Simulation summary

Crystal	Symmetry	Theory	Result
TiCu₃La₆Sr₂O₁₆	Cmmm, orthorhombic	r2SCAN meta-GGA	mass density 6.57 g cm⁻³
quadruple perovskite Mn₄Cu₃CeO₁₂	-	r2SCAN+U	avg. Bader vol. (Ce) 14.1 Å3; avg. Bader vol. (Cu) 9.7 Å3; avg. Bader vol. (Mn) 6.9 Å3; avg. Bader vol. (O) 10.5 Å3
MgAg₂GeS₄	Pmn2₁, orthorhombic	r2SCAN shifted to the HSE06 gap	calculated onset–gap separation (E_onset − E_gap) 0.21 eV; lowest photon energy with direct absorption coefficient α_dir ≥ 10 μm⁻¹ 3.46 eV; optical absorption coefficient for vertical transitions at a wavelength of 589 nm 0.00 per μm; ideal solar cell efficiency for a 0.5 μm thick absorber with direct absorption only 14.0 %
AgSc₄S₂	Cmcm, orthorhombic	r2SCAN meta-GGA	interband part of Im ε(ω) at a photon energy of 3 eV 7.1; interband part of Im ε(ω) at a photon energy of 5 eV 6.2
Ir₃YBa₄O₁₂	C2/m, monoclinic	r2SCAN meta-GGA	first-neighbor distance r(Ir–O) 1.92 Å; first-neighbor distance r(Y–O) 2.20 Å; first-neighbor distance r(Ba–O) 2.83 Å
RuCoSi	Pnma, orthorhombic	r2SCAN meta-GGA	shear modulus of elasticity 69.7 GPa; Young's modulus 190 GPa; Poisson's ratio 0.36; mass density 8.70 g cm⁻³; bulk modulus 229 GPa; universal anisotropic index 3.1
InNa₂SbSe₄	P2/m, monoclinic	r2SCAN+rVV10	average Bader charge of Na 0.85 e; average Bader charge of In 1.27 e; average Bader charge of Sb 1.09 e; average Bader charge of Se -1.01 e
Pb₂RaS₃	Immm, orthorhombic	r2SCAN+rVV10	first-neighbor distance r(Pb–S) 2.94 Å; first-neighbor distance r(Ra–S) 3.10 Å